When the reaction Mo(PhEt)(PhEt·H)* + H2 → Mo(PhEt·H)(H2)* + PhEt (with the co-reactant's H-H bond parted) on amorphous SiO2 with 4.1 OH per nm², carrying the product of O-H* + Mo(PhEt)2 → O-Mo(PhEt)(PhEt·H)* (A = 1.45 nm², P = 10 Pa) is calculated with transition-state theory on rev-vdW-DF2//r²SCAN+rVV10 (remark: not checked against measurements; a lower path may exist; one patch of a glass that a learned potential made; the precursor's own reaction is doubtful; the slab has a lower form; with estimated vibrations), the log10[k(250 °C)/s⁻¹] for the adsorbed precursor state reacting is 0.3.